When BaRh3B2 (P6/mmm) is calculated with r2SCAN, the C11 is 324 GPa, the C12 is 128 GPa, the C13 is 96.2 GPa, the C33 is 392 GPa and the C44 is 79.1 GPa.
We ran r2SCAN on Cu3 Pd2 Ti2 (C2/m) and found that its C46 is 7.9 GPa.